DFT results

Formula, Case, Method, Remark, Shortest bond length Co-Si [Å], Longest bond length Co-Si [Å], Bond length Co-I (to the adsorbate) [Å]
"CoSi2(111) (bare, Si-Co-Si termination)", "surface Co atom (bonded to 7 Si, and to I of the adsorbate; 0.5 Å below the adsorbate-free surface's top heavy atom; one of 3 alike) beside intact adsorbed SiI4, at a coverage of 0.91/nm²", r2SCAN+rVV10, "at best metastable, as a reacted form is lower", 2.25, 2.36, 2.78